K2CsBr3 (space group I4/mmm) by PBEsol (remark: doubtful) → hole mass (harmonic mean over directions) 1.348 m_e
Pd3Ge (space group Pm-3m) by PET-MAD-S 1.6 (machine-learned potential) (remark: without LO-TO splitting) → highest zone-center phonon 224 cm-1